We ran DFT (PBE) on Na3ScCl6 in P21/c and found that its theoretical band gap is 4.01 eV.
We ran DFT (PBE) on a (100) slab of YFe2Si2 in I4/mmm, tetragonal (3.9 Å thick layer) (remark: doubtful) and found that its theoretical band gap is 0.00 eV.
When GeSiO4 in Cmmm, orthorhombic is calculated with DFT-LDA, the theoretical band gap is 2.60 eV.
We ran DFT (PBEsol) on a (10-10) surface slab of WMoGe2 (~8 Å thick, outermost Ge replaced by Si) and found that its theoretical band gap is 0.00 eV.
When the (010) surface of Ge2BiSbTe5 in Cm (12.3 Å film) is calculated with HSE06 hybrid DFT (remark: doubtful: the step to a band edge, which was taken from another method's bands, may not hold here), the theoretical band gap is 1.11 eV.
We ran r2SCAN+D3(BJ) on TaIrTe4 in Pmn21 and found that its theoretical band gap is 0.00 eV.
When lithium nitride (Li3N) in P6/mmm, hexagonal is calculated with GW (G0W0 from PBE), the theoretical band gap is 1.62 eV. As measured, it has a band gap of 2.2 eV (300 K).
When half-Heusler titanium nickel tin in F-43m, cubic is calculated with DFT-LDA, the theoretical band gap is 0.46 eV.
When a (110) slab of BNbO4 in I41/amd, tetragonal (6.6 Å thick layer) is calculated with DFT (PBEsol), the theoretical band gap is 2.76 eV.
When an atomically thin sheet of 2H-tungsten telluride (1 layer thick) is calculated with r2SCAN meta-GGA, the theoretical band gap is 1.24 eV. Experiment gives WTe2 (1T', 6-layer polytype) a band gap of 0.06 eV (quantum spin Hall monolayer on bilayer graphene/6H-SiC, scanning tunneling spectroscopy).
When an atomically thin sheet of GeBiSbTe4 in R3m, rhombohedral (2 monolayers) is calculated with HSEsol, the theoretical band gap is 0.75 eV. In experiments on bulk GeBiSbTe4 (trigonal, R-3m), the band gap is 0.2 eV.
When a (10-10) slab of CoNi2Si6 in P-3m1, trigonal (6.5 Å thick layer) is calculated with DFT-LDA, the theoretical band gap is 0.00 eV.